DFT results

AgCo3NbTa (R3m, #160) by MS1 (remark: doubtful: it includes the strain energy of another functional's geometry) → formation energy from the elements 0.18 eV/atom
AuGa4Zn5 (R-3m, #166) by GGA-PBEsol → formation energy from the elements 0.00 eV/atom
Al4InN7Sc2 (R3m, #160) by rSCAN (remark: doubtful: it includes the strain energy of another functional's geometry) → formation energy from the elements -1.41 eV/atom
In3Rh4Sc (R-3m, #166) by HSE → formation energy from the elements -0.89 eV/atom